Calculated properties

HSE06 with spin-orbit coupling where it matters, over all directions run on rhombohedral V3MoO6 (space group #146) (remark: without spin-orbit coupling) finished: electron effective mass m* = 3.51 mₑ
r²SCAN run on orthorhombic ZrNbO4F (space group #51) finished: electron effective mass m* = 0.55 mₑ
r²SCAN run on orthorhombic GaBr2 (space group #52) finished: electron effective mass m* = 1.11 mₑ
r²SCAN, without spin-orbit coupling, over all directions run on perovskite SrGeO3 finished: electron effective mass m* = 0.19 mₑ
r²SCAN run on GaAlO3 (space group Pna21) finished: electron effective mass m* = 0.34 mₑ
HSE06 with spin-orbit coupling where it matters, over all directions run on hexagonal SrIn2As2 (space group #194) finished: electron effective mass m* = 0.04 mₑ
r²SCAN run on monoclinic Al(NO3)3·6H2O (space group #15) finished: electron effective mass m* = 11.79 mₑ
r²SCAN+rVV10, without spin-orbit coupling, over all directions run on elpasolite Cs2AgBiCl6 finished: electron effective mass m* = 0.39 mₑ
r²SCAN+rVV10, without spin-orbit coupling, over all directions run on orthorhombic Al5As3S3 (space group #25) finished: electron effective mass m* = 0.38 mₑ
HSE06 with spin-orbit coupling where it matters, over all directions run on β-Ga2Se3 (space group Cc) finished: electron effective mass m* = 0.19 mₑ
r²SCAN+rVV10, without spin-orbit coupling, over all directions run on monoclinic Sn5O6 (space group #14) finished: electron effective mass m* = 0.61 mₑ
HSE06 with spin-orbit coupling where it matters, over all directions run on orthorhombic Ag2SiTe2Se (space group #36) finished: electron effective mass m* = 0.16 mₑ
r²SCAN run on triclinic Bi14MoO24 (space group #1) finished: electron effective mass m* = 1.19 mₑ
HSE06 with spin-orbit coupling where it matters, over all directions run on triclinic Tl3GeTe3 (space group #2) finished: electron effective mass m* = 0.40 mₑ
r²SCAN run on spinel Y2CdS4 (space group Fd-3m) finished: electron effective mass m* = 0.28 mₑ
r²SCAN run on orthorhombic Hf2ZrN4 (space group #62) finished: electron effective mass m* = 1.15 mₑ
HSE06 with spin-orbit coupling where it matters, over all directions run on monoclinic Ca3Ge2P4 (space group #14) finished: electron effective mass m* = 0.56 mₑ
r²SCAN, without spin-orbit coupling, over all directions run on Ga27As25N2 (space group P1) finished: electron effective mass m* = 0.06 mₑ
r²SCAN run on orthorhombic InCl2 (space group #52) finished: electron effective mass m* = 1.48 mₑ
r²SCAN+rVV10, without spin-orbit coupling, over all directions run on monoclinic HfMo2O8 (space group #15) finished: electron effective mass m* = 2.13 mₑ
HSE06 with spin-orbit coupling where it matters, over all directions run on cubic PtSnSe (space group #198) finished: electron effective mass m* = 1.38 mₑ
HSE06 with spin-orbit coupling where it matters, over all directions run on Tl2HgSnSe4 (space group I-42m) finished: electron effective mass m* = 0.57 mₑ
r²SCAN, without spin-orbit coupling, over all directions run on monoclinic Cs2BeO2 (space group #14) finished: electron effective mass m* = 0.43 mₑ
r²SCAN, without spin-orbit coupling, over all directions run on beta-Ga2O3 finished: electron effective mass m* = 0.27 mₑ [experimental value: electron mass = 0.28 m_e (β, single crystal, approximate)]
HSE06 with spin-orbit coupling where it matters run on monoclinic AgFeCl5 (space group #15) (remark: without spin-orbit coupling) finished: electron effective mass m* = 0.88 mₑ
r²SCAN, without spin-orbit coupling, over all directions run on tetragonal Li2SnGeS4 (space group #121) finished: electron effective mass m* = 0.39 mₑ
HSE06 with spin-orbit coupling where it matters run on orthorhombic Bi3B5O12 (space group #62) finished: electron effective mass m* = 2.48 mₑ
HSE06 with spin-orbit coupling where it matters, over all directions run on SrZn2O3 (space group Immm), carriers: electrons finished: electron effective mass m* = 0.32 mₑ
HSE06 with spin-orbit coupling where it matters, over all directions run on irarsite (IrAsS) (space group P213), carriers: electrons finished: electron effective mass m* = 0.65 mₑ
r²SCAN run on monoclinic Ga2S3 (space group #9) finished: electron effective mass m* = 0.31 mₑ
HSE06 with spin-orbit coupling where it matters, over all directions run on orthorhombic In3SnI5 (space group #19) finished: electron effective mass m* = 0.97 mₑ
r²SCAN+rVV10 run on Cu2InBSe4 (space group I-4) finished: electron effective mass m* = 0.13 mₑ